First-principles data

[MS-PBEl] GeLaMn2Si [I4mm, #107], (001) biaxial strain, ε = +1.5%: density of states within about 0.2 eV of the Fermi level = 0.622 states/eV per atom, spin polarisation near the Fermi level = -47.94 %, largest spin moment on one atom = 2.375 μB, energy relative to the unstrained cell = 4.783 meV/atom, mean in-plane stress, positive in tension = 3.096 GPa
[HSE06+D3(BJ)] tantalum disulfide [R-3m, #166], P = 4 GPa: density of states within about 0.2 eV of the Fermi level = 0.365 states/eV per atom, mean Fermi velocity = 7.010 10⁵ m/s
[PBEsol] F6NbSr [Fm-3m, #225] (remark: doubtful: the average over energy may be far from the value at the Fermi level itself, and can even change the other way): density of states within about 0.2 eV of the Fermi level = 1.747 states/eV per atom
[HSEsol] Al2Ga3Hf3 [Pmmm, #47]: density of states within about 0.2 eV of the Fermi level = 0.349 states/eV per atom, shear modulus (Hill average) = 81.69 GPa, Young's modulus (Hill average) = 199.1 GPa, Poisson's ratio (Hill average) = 0.218, longitudinal speed of sound in a polycrystal = 4.877 km/s, transverse speed of sound in a polycrystal = 2.927 km/s
[optPBE-vdW] V4Pt3Co [P4/mmm], on the lattice of V4Ru3Co: density of states within about 0.2 eV of the Fermi level = 1.676 states/eV per atom, spin polarisation near the Fermi level = 6.76 %, largest spin moment on one atom = 0.412 μB
[AM05] Nb5Pb [Cmmm, #65], (010) biaxial strain, ε = +1%: density of states within about 0.2 eV of the Fermi level = 0.872 states/eV per atom
[PBEsol] FeIr2PdTi2Zn2 [P-4m2, #115]: density of states within about 0.2 eV of the Fermi level = 0.194 states/eV per atom, shear modulus (Hill average) = 87.10 GPa, Young's modulus (Hill average) = 230.8 GPa, elastic constant C11 = 351.9 GPa, elastic constant C12 = 120.1 GPa, elastic constant C13 = 191.8 GPa
[vdW-DF] AuIr2Zr [P4/mmm, #123]: density of states within about 0.2 eV of the Fermi level = 0.766 states/eV per atom, mean Fermi velocity = 3.413 10⁵ m/s